Within r²SCAN shifted to the HSE06 gap, monoclinic Na₂LaSmS₄ (P2/m) is found to have a n(589 nm) for E ⊥ bc of 2.24, a refractive index for 589 nm light polarised parallel to the b-axis of 2.39 and a refractive index n in the crystallographic c direction at λ = 589 nm of 2.39. monoclinic Na₈Cu₅O₁₀ (Cm) was studied in r²SCAN shifted to the HSE06 gap, where its refractive index for 589 nm light polarised parallel to the b-axis equals 2.58, its 589 nm refractive index along an indicatrix axis inclined at 9° to a equals 1.72 and its refractive index at 589 nm approximately along c* equals 2.90. monoclinic Na₃Tl₃OsO₈ (C2/m) was studied in r²SCAN shifted to the HSE06 gap, where its refractive index n in the crystallographic c direction at λ = 589 nm equals 1.89, its refractive index for 589 nm light polarised parallel to the b-axis equals 1.70 and its n(589 nm) for E ⊥ bc equals 2.10. trigonal Mg₂Ga₂SeS₄ (P3̄m1) was studied in r²SCAN+rVV10 shifted to the HSE06 gap, where its ordinary index no at 589 nm (E ⊥ c) equals 2.43 and its refractive index n in the crystallographic c direction at λ = 589 nm equals 2.59. monoclinic Sr₄GaNbO₈ (P2₁/c) was studied in r²SCAN shifted to the HSE06 gap, where its 589 nm index of refraction with vibration direction approximately normal to (100) equals 1.92, its refractive index for 589 nm light polarised parallel to the b-axis equals 1.95 and its principal refractive index at 589 nm (axis inclined 4° to c) equals 1.95. orthorhombic SrCr₂O₄ (Pmmn) was studied in r²SCAN+U shifted to the HSE06 gap, where its refractive index along the a axis at 589 nm equals 2.04, its refractive index for 589 nm light polarised parallel to the b-axis equals 1.97 and its refractive index n in the crystallographic c direction at λ = 589 nm equals 2.05. Within r²SCAN+U shifted to the HSE06 gap, Mn7F18 (P-1) is found to have a n(589 nm) at 20° from the b axis of 1.52, a 589 nm refractive index along an indicatrix axis inclined at 37° to a of 1.57 and a principal refractive index at 589 nm (axis inclined 39° to c) of 2.18. Within r²SCAN+U shifted to the HSE06 gap, monoclinic Bi₃MoO₇ (C2) is found to have a 589 nm index of refraction with vibration direction approximately normal to (100) of 2.79, a refractive index for 589 nm light polarised parallel to the b-axis of 2.84 and a principal refractive index at 589 nm (axis inclined 4° to c) of 3.18. monoclinic Ba₃Pb(SO₄)₄ (Pm) was studied in r²SCAN shifted to the HSE06 gap, where its refractive index for 589 nm light polarised parallel to the b-axis equals 1.73, its refractive index along the a axis at 589 nm equals 1.73 and its refractive index n in the crystallographic c direction at λ = 589 nm equals 1.75. orthorhombic CsNiScF₆ (Imma) was studied in r²SCAN+U shifted to the HSE06 gap, where its refractive index along the a axis at 589 nm equals 1.52, its refractive index for 589 nm light polarised parallel to the b-axis equals 1.49 and its refractive index n in the crystallographic c direction at λ = 589 nm equals 1.51. Within r²SCAN+U shifted to the HSE06 gap, triclinic CoCrV₄O₁₂ (P1) is found to have a 589 nm refractive index along an indicatrix axis inclined at 30° to a of 2.21, a n(589 nm) at 22° from the b axis of 2.33 and a principal refractive index at 589 nm (axis inclined 17° to c) of 2.58. tetragonal Ag₂TiSiO₅ (P4/nmm) was studied in r²SCAN shifted to the HSE06 gap, where its ordinary index no at 589 nm (E ⊥ c) equals 1.99 and its refractive index n in the crystallographic c direction at λ = 589 nm equals 2.13. Within r²SCAN+rVV10 shifted to the HSE06 gap, monoclinic ordered Cs₀.₅Rb₁.₅CuP (Pm) is found to have a 589 nm refractive index along an indicatrix axis inclined at 33° to a of 2.47, a principal refractive index at 589 nm (axis inclined 52° to c) of 2.91 and a refractive index for 589 nm light polarised parallel to the b-axis of 3.15. triclinic AgTa₂F₁₂ (P1̄) was studied in r²SCAN+rVV10 shifted to the HSE06 gap, where its principal refractive index at 589 nm (axis inclined 40° to c) equals 1.54, its n(589 nm) at 13° from the b axis equals 1.63 and its 589 nm refractive index along an indicatrix axis inclined at 50° to a equals 1.64. triclinic C₃₂H₃₀S₂ (P1̄) was studied in r²SCAN+rVV10 shifted to the HSE06 gap, where its n(589 nm) at 30° from the b axis equals 1.72, its principal refractive index at 589 nm (axis inclined 45° to c) equals 1.96 and its 589 nm refractive index along an indicatrix axis inclined at 28° to a equals 2.37. monoclinic Ca₂AgPuO₆ (C2/m) was studied in r²SCAN shifted to the HSE06 gap, where its principal refractive index at 589 nm (axis inclined 43° to c) equals 2.14, its n(589 nm) at 43° from the b axis equals 2.35 and its n(589 nm) for E ⊥ bc equals 2.35. Within r²SCAN+rVV10 shifted to the HSE06 gap, triclinic C₁₄H₁₅Cl₂HgN₃ (P1̄) is found to have a 589 nm refractive index along an indicatrix axis inclined at 38° to a of 1.65, a n(589 nm) at 39° from the b axis of 1.94 and a principal refractive index at 589 nm (axis inclined 36° to c) of 3.23. NaTl4Br5 (Immm) was studied in r²SCAN+rVV10 shifted to the HSE06 gap, where its refractive index along the a axis at 589 nm equals 2.20, its refractive index for 589 nm light polarised parallel to the b-axis equals 2.27 and its refractive index n in the crystallographic c direction at λ = 589 nm equals 2.27. triclinic C₁₀H₁₀ClN₃O₂S (P1̄) was studied in r²SCAN+rVV10 shifted to the HSE06 gap, where its n(589 nm) at 45° from the b axis equals 1.58, its 589 nm refractive index along an indicatrix axis inclined at 40° to a equals 1.96 and its principal refractive index at 589 nm (axis inclined 42° to c) equals 2.54. Within r²SCAN+rVV10 shifted to the HSE06 gap, triclinic C₁₇H₁₇N₃O₃ (P1̄) is found to have a 589 nm refractive index along an indicatrix axis inclined at 19° to a of 1.69, a n(589 nm) at 19° from the b axis of 1.84 and a principal refractive index at 589 nm (axis inclined 29° to c) of 2.00. Within r²SCAN shifted to the HSE06 gap, monoclinic Na₂Tl₂OsO₆ (C2/m) is found to have a refractive index n in the crystallographic c direction at λ = 589 nm of 0.75, a refractive index for 589 nm light polarised parallel to the b-axis of 2.96 and a n(589 nm) for E ⊥ bc of 2.74. Within r²SCAN+rVV10 shifted to the HSE06 gap, Mg2In2S5 (P-3m1) is found to have an ordinary index no at 589 nm (E ⊥ c) of 2.40 and a refractive index n in the crystallographic c direction at λ = 589 nm of 2.62. In the lab, CuAlTe2 (chalcopyrite, I-42d) shows a refractive index of 3.3. Within r²SCAN+rVV10 shifted to the HSE06 gap, CuAlTe2 (Pm) is found to have a principal refractive index at 589 nm (axis inclined 36° to c) of 3.03, a refractive index for 589 nm light polarised parallel to the b-axis of 3.10 and a 589 nm refractive index along an indicatrix axis inclined at 35° to a of 3.17. rhombohedral BiNi₂ScO₆ (R3) was studied in r²SCAN+U shifted to the HSE06 gap, where its ordinary index no at 589 nm (E ⊥ c) equals 2.40 and its refractive index n in the crystallographic c direction at λ = 589 nm equals 2.31.